Simulation summary

* diamond cubic Si, Sb-vacancy complex (Sb_Si–V_Si), charge 0, spin 1/2, about Cs symmetry, nucleus: Si with 3 Si at 2.34 to 2.35 Å, with the most spin: r2SCAN on HSE06 geometries (remark: the ground state is unsure; the isotropic part lacks core polarization) isotropic HFCC of ²⁹Si -336 MHz, anisotropic HF interaction constant b for ²⁹Si (defined by A∥ = a + 2b) -54.6 MHz